First-principles data

Calculations on tetragonal TiPtAu (space group P4/nmm) with PBEsol yield a heat of formation of -0.75 eV per atom.
Calculations on an iron atom occupying a tin lattice site (Fe_Sn) in orthorhombic calcium stannate (space group Pnma) (1 in 8) with PBEsol yield a substitution energy E_sub of 2.23 eV.
Calculations on tetragonal BaSr2CaSb2O (space group I4mm) with HSE06 yield a mean atomic volume of 31.3 Å3/atom.
Calculations on cubic PtGeTe(001) surface (space group P2_13) (15.6 Å film) with HSE06 yield a calculated minimum direct band gap of 0.551 eV.
With r2SCAN, we obtain for monoclinic Ca2ScMoO6 (space group C2/m) a heat of formation of -3.08 eV per atom.
With HSE06, we obtain for rhombohedral ordered Ga2.5Al0.5N2P (space group R3) a calculated max. energy gap near EF of 1.369 eV and a calculated energy of the lowest unoccupied state relative to the highest occupied state of 1.369 eV.
With PBEsol, we obtain for tetragonal CaGe3(101) surface (space group I4/mmm) (12.6 Å film) a surface formation energy of 0.73 J/m^2.
Calculations on tetragonal AgBiF4(101) surface (space group P4/mmm) (6.5 Å film) with vdW-DF3-opt2 yield an ionization potential (IP) of 6.66 eV.